Simulation summary

Task: estimate the r2SCAN+rVV10//rev-vdW-DF2 result for Al(CH3)F2 on the Al-terminated (110) surface of D0₂₃ ZrAl3 (remark: the same calculation in rev-vdW-DF2 missed its lab check).
Answer: ΔE_ads (negative for stable adsorption) -2.26 eV and formation energy ΔE_f with respect to solid aluminum and gaseous CH4, HF and H2 -4.29 eV

Task: estimate the r2SCAN+rVV10 result for a parallel-plate capacitor of wurtzite-type Al0.67Sc0.33N(0001) with both Mo(110) plates grounded (8 cation planes thick, ordered alloy with zigzag chains of the rarer cation, bcc Mo strained to fit the film, abrupt single-domain model, with Al in place of all the outermost cations at its top interface, polarized away from the top interface) (remark: the same calculation in HSE06 missed its lab check).
Answer: Φ_n (P pointing away from the interface) 0.98 eV, n-type SBH (polarization into the interface) 1.45 eV, depth of the valence-band maximum below the electrode Fermi level (P away from the interface) 2.40 eV and hole SBH at the interface on the head side of the polarization vector 1.94 eV

Q: What does HSE06 hybrid DFT give for interstitial H near the interface of HfO2/SiO2 on Si(001) (model 2) (0.6 Å into the Si from interface 4, the lower (001) face of Si against SiO2, bonded to 1 O at charge +1, bonded to 1 Hf + 1 Si at charge -1) (remark: one site in one model)?
A: The M_tot (spin) for charge state 0 is 1 μB, the length of the shortest bond formed by the H atom, with Si, charge state 0 is 1.568 Å, the IAO partial charge on H (charge state 0) is -0.08 e and the peak single-atom spin from Hirshfeld population analysis, on Si, in the 0 charge state is 0.18 μB.

Q: What does r2SCAN meta-GGA give for CuI (copper monoiodide) [F-43m] (in tension along [100], other stresses relaxed) (remark: past the first instability in r2SCAN)?
A: The bond distance r_Cu–I (bond with the largest elongation, ε_tensile = 30%) is 2.760 Å, the bond distance r_Cu–I (bond with the largest elongation, ε_tensile = 32.5%) is 2.781 Å, the bond distance r_Cu–I (bond with the largest elongation, ε_tensile = 35%) is 2.804 Å, the bond distance r_Cu–I (bond with the largest elongation, ε_tensile = 37.5%) is 2.827 Å, the bond distance r_Cu–I (bond with the largest elongation, ε_tensile = 40%) is 2.851 Å and the bond distance r_Cu–I (bond with the largest elongation, ε_tensile = 42.5%) is 2.876 Å.

Task: estimate the HISS + one-dimensional multiphonon theory with HSE06 coupling result for a silver substitutional on gallium in zinc blende gallium monophosphide [F-43m] (net spin 2 μB at charge 0 and 1 μB at charge -1) (remark: the spin is unsure; from an extrapolated curve; other routes probably dominate; such values missed their lab check badly, and real capture can be far faster).
Answer: direct multiphonon hole capture cross-section at 300 K, charge state -1 8.1e-17 cm²

Q: What does RPBE on rescaled r2SCAN geometries give for the V_Si–O complex in ZrSi2 (zirconium disilicide) [Cmcm] (the lowest of the inequivalent Si sites, O next to 1 Si and 2 Zr, including the vacancy's formation, O taken from O2 gas, removed Si referred to the pure element) (remark: not checked against measurements)?
A: The solution energy without ZPE correction is -1.11 eV and the ZPE-corrected solution energy (ZPE from r2SCAN) is -1.08 eV.

Q: What does r2SCAN meta-GGA give for a substitutional tungsten dopant in Al (aluminium) [Fm-3m] (remark: not checked against measurements)?
A: The heat of solution of W from bulk tungsten is -0.35 eV.

Q: What does r2SCAN+rVV10 give for initially bare cubic TaN(100) with 10.4 N per nm² removed and 2 O put in place of each (0.77 nm² cell) (remark: a rebuilt layer, which a real surface needn't reach; r2SCAN+rVV10's magnetism here may be an artefact; the slab may be too thin; the starting surface has a lower form)?
A: The electron work function is 5.37 eV and the ΔWF vs. unmodified surface is 2.24 eV.

Q: What does r2SCAN ΔSCF on r2SCAN+rVV10 geometries give for a surface O atom (bonded to H and Si, and to In of the adsorbate; 3.4 Å below the adsorbate-free surface's top heavy atom) beside intact adsorbed InCl3 on α-cristobalite SiO2 (101) with a trimethylsiloxy grafting density of 2.4 nm⁻² and a surface OH density of 2.4 nm⁻² (coverage 0.61 per nm²) (remark: its lab check passed, but had no case like this; one of several forms of this termination)?
A: The BE(O 1s) relative to E_vac of the surface prior to adsorption (single-line experimental calibration) is 539.03 eV, the E_B(O 1s) − E_B(substrate O 1s) is 1.76 eV, the O 1s XPS shift due to initial-state effects, measured from the substrate's own peak is 1.77 eV and the final-state contribution to the O 1s core-level shift relative to the substrate peak is -0.01 eV.

Task: estimate the r2SCAN+rVV10 result for a bilayer of BiTeI (I-Bi-Te from the bottom) on BiTeI (Te-Bi-I from the bottom) with its upper layer shifted 5/12 of the cell's long diagonal from AbC CbA stacking (sites lettered from the bottom, anions in capitals, AbC AcB is at 1/3) (remark: not checked against measurements).
Answer: relative stacking energy (AbC AcB set to zero) 9.54 meV per unit cell, vertical distance between the nearest atomic planes of adjacent layers 3.439 Å and Δφ (electrostatic potential in vacuum, above minus below) 1.5 mV

Q: What does transition-state theory on rev-vdW-DF2 with r2SCAN+rVV10's prefactor give for Bi/AlN(10-10) (single adatom, bare surface) (remark: the same calculation in r2SCAN+rVV10 missed its lab check on barriers; assumes that the spin changes freely along the path)?
A: The hopping rate per path in the second easiest direction at 25 °C is 1.2e-11 s⁻¹, the hopping rate per path in the second easiest direction at 100 °C is 7.5e-07 s⁻¹, the hopping rate per path in the second easiest direction at 250 °C is 0.22 s⁻¹ and the hopping rate per path in the second easiest direction at 400 °C is 240 s⁻¹.

Q: What does DFT (PBEsol) give for an interstitial iron atom in monoclinic gallium sesquioxide (charge +3, 5 unpaired electrons) (remark: rough, as a distortion around the defect is nearly unstable)?
A: The Fe–O stretching force constant for the 2 nearest O neighbors is 13.1 eV/Å², the k_stretch(Fe–O) for the 3rd nearest O is 7.5 eV/Å², the bond-stretching force constant k between Fe and its 4th closest O atom is 2.0 eV/Å² and the radial spring constant between iron and the 5th to 6th closest oxygen atoms is -0.5 eV/Å².

Q: What does RPBE//rev-vdW-DF2 give for the reaction Rh(acac)3* → Rh(CH3C(O)CHC(CH2)O)(acac)2* + H* on Rh(100) (acac: acetylacetonate) (remark: the reactant is unbound in this method, so this means little)?
A: The intrinsic activation energy of the surface step, from the adsorbed reactant is 0.47 eV.

Task: estimate the r2SCAN on HSE06 geometries result for a complex of an oxygen vacancy defect and a lanthanum substitutional on aluminum in α-aluminum(III) oxide [R-3c] (charge +1, spin 1/2, about C1 symmetry, nucleus: Al with 5 O at 1.74 to 1.98 Å, 3.86 Å from the atom with the most spin) (remark: the isotropic part lacks core polarization).
Answer: isotropic ²⁷Al HFCC 24.1 MHz and b(²⁷Al) = (A_∥ − A_iso)/2 3.77 MHz

Task: estimate the harmonic transition-state theory on optB88-vdW//rev-vdW-DF2 result for Ni(CH2CHCH2)2* → Ni(CH2CHCH2)* + CH2CHCH2* on Al/Ni-terminated NiAl(110) with 22.4 Ni/nm² preadsorbed (0.94 nm² cell) (remark: the same calculation in rev-vdW-DF2 missed its lab check on clean surfaces' barriers; the surface itself rearranges; the layer rearranges into a higher form than its reference, and a lower one may exist; an adsorbed state may be short-lived; the barrier may be too high, as the path starts above the reactants' lowest state; the saddle has no imaginary mode on a rigid slab; the saddle is mainly another motion than the bond's breaking; may be too fast, as any rise to the separated fragments isn't counted).
Answer: decadic logarithm of the forward rate coefficient in s⁻¹ at 200 °C 7.9, decadic logarithm of the forward rate coefficient in s⁻¹ at 300 °C 8.7 and decadic logarithm of the forward rate coefficient in s⁻¹ at 400 °C 9.2

Q: What does r2SCAN+rVV10 give for the reaction Ge-O + HCl → Ge-Cl + H-O of one molecule with one Ge-O bond in amorphous GeO2 (at one 1.74 Å bond picked for a low product, with the attacked Ge bonded to 4 O, and the leaving O to 2 Ge at an angle of 136° to the bond, in the product) (remark: a learned potential made the glass; the attacked bond doesn't fully break)?
A: The QTAIM charge of the attacked Ge center is 2.41 e, the net Bader charge on the departing O is -1.30 e, the net atomic charge of the molecule's Cl from Bader analysis is -0.52 e and the Bader charge of the transferred hydrogen is 0.69 e.

Q: What does PBEsol on HSE06 geometries give for a complex of an interstitial hydrogen atom and a tungsten substitutional on hafnium in HfZrO4 (hafnium zirconate) [Pc] (polar orthorhombic phase, Hf and Zr in alternate (001) planes, charge -1, spin 1, about C1 symmetry, nucleus: O with 2 Zr at 2.01 to 2.14 Å, 1 W at 2.05 Å and 1 H at 2.30 Å, 2.05 Å from the atom with the most spin) (remark: the sign means little, as η is near 1)?
A: The e²qQ/h for ¹⁷O is 2.16 MHz.

Q: What does r2SCAN meta-GGA give for the recoil ejection of HfCl4 from the surface of reconstructed bare m-HfO2 (001), with O swapped for 2 Cl at 5.7 nm⁻² (kick along the outward normal to the group HfCl4 as a whole with ligands that it shared with its neighbours, which has 1 Hf-O and 2 Cl-Hf bonds to the surface and whose Hf lies 1.98 Å below the highest atom, 1.06 nm² cell at 0 K) (remark: not checked against measurements)?
A: The energy to remove a neutral HfCl4 fragment to infinity without any relaxation is 4.13 eV.

Q: What does HSE06 on r2SCAN geometries give for P substituting for Ga at the Ga core of a 30° Shockley partial in GaAs (gallium monoarsenide) [F-43m] (Burgers vector 1/6⟨112⟩, line along ⟨110⟩, glide plane (111), core structure: glide set, with its core atoms paired along the line, one defect per 16.0 Å of line) (remark: the same calculation in r2SCAN missed its lab check in Si; includes the potential of a charged line, which depends on the cell)?
A: The defect–dislocation binding energy at E_F = E_V + 0.42 eV, positive for attraction is 1.68 eV and the defect–dislocation binding energy at E_F = E_V + 1.27 eV, positive for attraction is 1.44 eV.

Q: What does r2SCAN-D4//ωB97X-D3(BJ) give for gaseous W(CO)5(NH3) (name: amminepentacarbonyltungsten) (remark: not checked against measurements)?
A: The adiabatic electron affinity (AEA) with the anion as a loose complex of fragments is 1.13 eV and the VDE of the anionic complex of weakly interacting fragments is 2.38 eV.

Q: What does r2SCAN with HSE06 band edges give for an interstitial platinum atom in tetragonal barium metatitanate (remark: the perfect host is probably unstable at 0 K; a lower state may be missing; a further charge may be stable)?
A: The highest stable charge state is 4 e and the lower limit of the stable charge states is 0.00 e.

Task: estimate the r2SCAN with half a core hole result for an O atom (neighbours Ga at 1.82 Å (which has 4 O), Ga at 2.08 Å (4 O), In at 2.15 Å (6 O), In at 2.27 Å (6 O); 2.36 Å from the defect) at an O vacancy (charge 0; the missing O was bonded to 1 In and 2 Ga; nearest metals In at 1.5 Å, Ga at 1.8 Å, Ga at 2.5 Å, Ga at 3.0 Å and Ga at 3.6 Å) in amorphous In-Ga oxide (In:Ga = 1:1) (1 eV broadening, energy scale calibrated to ZnO's measured peak) (remark: such values missed their lab check; a learned potential made the glass).
Answer: O K-edge onset energy (σ = 0.25 Mb) 531.96 eV, center of mass of the O K-edge XAS spectrum between 528 and 548 eV 538.88 eV, X-ray absorption peak energy E_p (O K edge, 1st of 3 peaks) 534.3 eV, O K-edge absorption peak energy (2nd of 3 peaks) 541.4 eV and O K-edge absorption peak energy (3rd of 3 peaks) 546.3 eV

Task: estimate the RPBE//rev-vdW-DF2 result for MoO2Br2* dissociation to MoO2Br* + Br* on CO/Mo(321) with 7.2 CO species/nm² (1.11 nm² cell) (remark: the layer rearranges into a higher form than its reference, and a lower one may exist; it may split as it lands; the saddle has no imaginary mode on a rigid slab).
Answer: intrinsic activation energy of the surface step, from the adsorbed reactant 0.72 eV

Task: estimate the optB88-vdW//rev-vdW-DF2 result for dissociation of adsorbed Si2H6 into SiH3SiH2* and H* on the Ru/Si-terminated (110) surface of CsCl-type RuSi at an O precoverage of 13.4 nm⁻² (0.97 nm² cell) (remark: the same calculation in rev-vdW-DF2 missed its lab check on clean surfaces' barriers; the layer has a lower arrangement that the search missed; the saddle has no imaginary mode on a rigid slab; the surface itself rearranges; may include a further rebuilding of the surface; DFT didn't follow the whole path; it binds differently on the clean surface).
Answer: transition-state destabilisation relative to the clean surface, both energies referenced to the gas (positive = less stable) 1.72 eV

Q: What does r2SCAN on r2SCAN+rVV10 geometries give for an Al atom (in AlCl; bonded to Cl, and to 3 O of the surface) of the adsorbed product of the step O-H* + O-AlMeCl* → (O)2AlCl* + CH4 (earlier: AlMe2Cl monomer binds at O-H and loses Me as CH4) on OH-terminated amorphous Ta2O5 (4.7 OH nm⁻²) (coverage 0.79 per nm²) (remark: one small patch, and a learned potential made the glass; the surface is metastable, as it has a lower form; the product may have lower forms)?
A: The net Bader charge of the aluminum atom in the ground state is 2.45 e, the Q_Bader of Al (final state, incl. core-hole charge) is 2.84 e and the change in adsorbate Bader electron population from the ground state to the core-hole state (overestimates electron transfer) is 0.40.

Q: What does binary-encounter-Bethe (BEB) theory on G0W0 levels//ωB97X-D3(BJ) give for gaseous AlMe2(NHtBu) (name: (tert-butylamido)dimethylaluminium) (remark: not checked against measurements)?
A: The electron energy at the peak of the ionisation cross section is 70 eV.

Task: estimate the r2SCAN meta-GGA result for Cd on Al's site in PtAl2 [Fm-3m].
Answer: Cd Bader charge 0.30 e, Cd magnetic moment 0 μB, Ω_rel 6.5 Å3, nearest Cd–Pt separation 2.69 Å and nearest Cd–Al separation 2.97 Å

Q: What does r2SCAN meta-GGA give for an O atom (bonded to 1 Ga and 3 Zn; to 1 Ga and 2 Zn without the defect; 2.59 Å from the defect) at an O vacancy holding two H (charge +2; as one H on metal and a hydroxyl; the missing O was bonded to 1 Ga and 3 Zn; nearest metals Ga at 1.7 Å, Zn at 2.1 Å, Zn at 2.1 Å, Zn at 2.3 Å and Zn at 3.4 Å) in amorphous Ga-Zn-O with Ga:Zn = 1:5 (remark: such values missed their lab check; a learned potential made the glass)?
A: The C_Q (e²qQ/h) of ¹⁷O is -1.44 MHz and the asymmetry parameter η of the electric field gradient tensor is 0.54.

Task: estimate the HSE06-D3(BJ)//r2SCAN+rVV10 result for the reaction Al* + 3 F* + 2 N2H4(g) → Al vacancy + AlF3(N2H4)2(g) at a top Al atom (originally bonded to 6 F) on sixfold-coordinated site on the α-AlF3 (01-12) surface (1.92 nm² cell) (remark: not checked against measurements).
Answer: overall reaction energy, normalized per atom removed 2.49 eV

Q: What does r2SCAN meta-GGA give for an O atom (bonded to 2 In and 1 Ga; 3.60 Å from the defect) at interstitial H (charge -1; as a hydroxyl; nearest metals Ga at 2.7 Å, Ga at 2.7 Å, In at 2.8 Å, In at 2.8 Å and Ga at 3.2 Å) in amorphous In-Ga-O with In:Ga = 3:1 (remark: such values missed their lab check; a learned potential made the glass; metals trap two of the electrons, and in HSE06 such forms are almost never as stable as charge +1; includes a lasting rearrangement of the glass)?
A: The C_Q (e²qQ/h) of ¹⁷O is 5.69 MHz and the asymmetry parameter η of the electric field gradient tensor is 0.54.

Task: estimate the r2SCAN+rVV10 on rev-vdW-DF2 geometries result for an ordered monolayer of the phosphonic acid C18H39O3P (R-PO(OH)2 → RPO3H* + H*, R = octadecyl, H* on a surface anion) on bare tetragonal SrTiO3(001), TiO2-ended (3.3 molecules per nm², 1 per cell) (remark: not checked against measurements).
Answer: per-molecule reaction energy ΔE_r (from the uncoated surface and gaseous reactant, ΔE_r < 0 favorable) -4.92 eV

Task: estimate the r2SCAN-D4/SMD//B3LYP-D4 result for H3O⁺-assisted cleavage of the Si–O bond by H3PO4 in water for the Si(OSiH3)3-OH cluster model of SiO2 (3 further explicit waters, etchant at 1 mol/L, its parts already together, associative path) (remark: this method missed its lab check; in ωB97M-V/SMD it lies below a neighboring minimum, so is no barrier from that side).
Answer: ΔG_TS2 relative to the free reactants (Si-O breaking, T = 25 °C) 63.2 kJ mol⁻¹